First-principles data

We ran r²SCAN+rVV10 on an ErAuSn(110) (F-43m)/AlInP2(112) (P-4m2) [zincblende (110)] stack and found that its ideal work of separation is 1.55 J m-2, its shortest film–substrate distance is 2.56 Å and its interface dipole potential is -0.507 eV.
We ran r²SCAN+rVV10 on a lead selenide (110) (Fm-3m)/arsenic telluride (201) (C2/m) stack and found that its ideal work of separation is 0.371 J m-2, its shortest film–substrate distance is 3.24 Å and its interface dipole potential is 0.118 eV.
When a lead selenide (110) (Fm-3m)/copper gallium diselenide (101) (I-42d) stack is calculated with r²SCAN+rVV10, the ideal work of separation is 0.611 J m-2, the shortest film–substrate distance is 2.43 Å and the interface dipole potential is -0.963 eV.
When a potassium aurate (011) (Pmmm)/hafnium triselenide (001) (P21/m) stack is calculated with r²SCAN+rVV10, the ideal work of separation is 0.336 J m-2, the shortest film–substrate distance is 3.15 Å and the interface dipole potential is -0.0843 eV.
We ran r²SCAN+rVV10 on a NbIr(100) (P4/mmm)/lanthanum oxide (0001) (P-3m1) stack, fit 3 (remark: this method failed a lab check: work of separation) and found that its ideal work of separation is 1.69 J m-2.
We ran r²SCAN+rVV10 on R-3c TeO3(01-12) on I-42d AgInS2(101) and found that its ideal work of separation is 1.47 J m-2, its shortest film–substrate distance is 1.58 Å and its interface dipole potential is 2.38 eV.
When a lithium(110) (Im-3m)/ruthenium dioxide (110) (P42/mnm) stack, fit 2 is calculated with r²SCAN+rVV10, the ideal work of separation is 3.53 J m-2, the shortest film–substrate distance is 1.77 Å and the contact potential difference Φ(Li) − Φ(RuO2) is -2.11 eV.
When a platinum(001) coating on hafnium oxide (210) (polar orthorhombic hafnia type) is calculated with r²SCAN+rVV10 (remark: this method failed a lab check: a work of adhesion's change between two substrates), the ideal work of separation is 1.60 J m-2, the adhesion work (no more than twice the surface energy of the metal) is 1.60 J m-2 and the wetting angle θ is 111 degrees.
We ran r²SCAN+rVV10 on a gadolinium aluminate (100) (Pnma)/indium phosphide (110) (F-43m) stack and found that its ideal work of separation is 0.637 J m-2, its shortest film–substrate distance is 2.21 Å and its interface dipole potential is -0.674 eV.
We ran r²SCAN+rVV10 on an aluminum carbide (0001) (R-3m)/boron phosphide (111)A (F-43m) stack, fit 2 and found that its ideal work of separation is 1.65 J m-2, its shortest film–substrate distance is 1.72 Å and its interface dipole potential is -1.65 eV.
We ran r²SCAN+rVV10 on an aluminum antimonide (110) (F-43m)/calcium titanate (100) (Pnma) stack and found that its ideal work of separation is 0.920 J m-2, its shortest film–substrate distance is 1.74 Å and its interface dipole potential is 0.430 eV.
When a gadolinium antimonide (100) (Fm-3m)/cobalt disilicide (111) (Fm-3m) stack is calculated with r²SCAN+rVV10, the ideal work of separation is 1.61 J m-2, the shortest film–substrate distance is 2.67 Å and the contact potential difference Φ(GdSb) − Φ(CoSi2) is -1.13 eV.
We ran r²SCAN+rVV10 on a cobalt(111) (Fm-3m)/gallium nitride (0001)A (P63mc) stack (remark: this method failed a lab check: work of separation) and found that its ideal work of separation is 3.28 J m-2.
When a hafnium oxide (110) (Pca21)/germanium monosulfide (001) (Pnma) stack, fit 2 is calculated with r²SCAN+rVV10, the ideal work of separation is 1.17 J m-2, the shortest film–substrate distance is 1.86 Å and the interface dipole potential is -0.756 eV.
We ran r²SCAN+rVV10 on an argon(111) (Fm-3m)/lutetium niobate (110) (C2/c) stack, fit 3 and found that its ideal work of separation is 0.218 J m-2, its shortest film–substrate distance is 2.99 Å and its interface dipole potential is -0.364 eV.
When a magnesium antimonide (0001) (P-3m1)/molybdenum diselenide (0001) (P63/mmc) stack is calculated with r²SCAN+rVV10, the ideal work of separation is 0.482 J m-2, the shortest film–substrate distance is 2.74 Å and the interface dipole potential is -1.10 eV.
When an yttrium orthosilicate (20-1) (C2/c)/titanium disulfide (0001) (P-3m1) stack is calculated with r²SCAN+rVV10, the ideal work of separation is 0.401 J m-2, the shortest film–substrate distance is 1.63 Å and the interface dipole potential is -1.27 eV.
When Pm-3m ScAl3(100) on I4/mmm ZrAl3(001) is calculated with r²SCAN+rVV10, the ideal work of separation is 3.58 J m-2, the shortest film–substrate distance is 2.90 Å and the contact potential difference Φ(ScAl3) − Φ(ZrAl3) is 0.0943 eV.
We ran r²SCAN+rVV10 on a tantalum(110) (Im-3m)/potassium oxide (111) (Fm-3m) stack (remark: this method failed a lab check: work of separation) and found that its ideal work of separation is 0.542 J m-2.
When a rubidium auride (110) (Pm-3m)/molybdenum disulfide (0001) (P63/mmc) stack is calculated with r²SCAN+rVV10, the ideal work of separation is 0.401 J m-2, the shortest film–substrate distance is 3.31 Å and the interface dipole potential is -1.51 eV.
We ran r²SCAN+rVV10 on a zinc sulfide (110) (F-43m)/copper gallium sulfide (110) (I-42d) stack and found that its ideal work of separation is 1.34 J m-2, its shortest film–substrate distance is 2.27 Å and its interface dipole potential is -0.183 eV.
When a FeCo(110) (Pm-3m)/strontium titanate (110) (Pm-3m) stack is calculated with r²SCAN+rVV10 (remark: this method failed a lab check: work of separation), the ideal work of separation is 1.57 J m-2.
When a ruthenium(10-11) (P63/mmc)/boron arsenide (110) (F-43m) stack is calculated with r²SCAN+rVV10 (remark: this method failed a lab check: work of separation), the ideal work of separation is 3.71 J m-2.
When a Nb2AlC(0001) (P63/mmc)/niobium pentoxide (100) (C2/c) stack is calculated with r²SCAN+rVV10 (remark: this method failed a lab check: work of separation), the ideal work of separation is 3.74 J m-2.
We ran r²SCAN+rVV10 on an indium(110) (I4/mmm)/Ti5Si4(001) (P41212) stack and found that its ideal work of separation is 2.17 J m-2, its shortest film–substrate distance is 2.72 Å and its contact potential difference Φ(In) − Φ(Ti5Si4) is 0.501 eV.
When Pt(111) on Sr-ended SrZrO3(101) (orthorhombic perovskite structure) is calculated with r²SCAN+rVV10 (remark: this method failed a lab check: a work of adhesion's change between two substrates), the ideal work of separation is 1.19 J m-2, the adhesion work (no more than twice the surface energy of the metal) is 1.19 J m-2 and the wetting angle θ is 116 degrees.
When an indium arsenide (110) (F-43m)/CdZnTe2(112) (P-4m2) [zincblende (110)] stack is calculated with r²SCAN+rVV10, the ideal work of separation is 1.04 J m-2, the shortest film–substrate distance is 2.44 Å and the interface dipole potential is -0.0653 eV.
We ran r²SCAN+rVV10 on a Ni2In3(0001) (P-3m1)/Sr3SnO(100) (Pm-3m) stack, fit 2 and found that its ideal work of separation is 1.58 J m-2, its shortest film–substrate distance is 2.75 Å and its contact potential difference Φ(Ni2In3) − Φ(Sr3SnO) is 1.31 eV.
When I-42d CuAlS2(101) on Pm-3m SrTiO3(110) is calculated with r²SCAN+rVV10, the ideal work of separation is 1.16 J m-2, the shortest film–substrate distance is 1.79 Å and the interface dipole potential is 1.84 eV.
We ran r²SCAN+rVV10 on an indium fluoride (01-12) (R-3c)/RbErS2(10-14) (R-3m) stack and found that its ideal work of separation is 0.764 J m-2, its shortest film–substrate distance is 2.16 Å and its interface dipole potential is -0.0421 eV.
When a hafnium disilicide (010) (Cmcm)/vanadium aluminum carbide (0001) (P63/mmc) stack is calculated with r²SCAN+rVV10, the ideal work of separation is 5.44 J m-2, the shortest film–substrate distance is 2.47 Å and the contact potential difference Φ(HfSi2) − Φ(V2AlC) is 0.471 eV.
We ran r²SCAN+rVV10 on a sodium sulfide (111) (Fm-3m)/barium stannate (110) (Pm-3m) stack and found that its ideal work of separation is 0.489 J m-2, its shortest film–substrate distance is 2.20 Å and its interface dipole potential is -0.740 eV.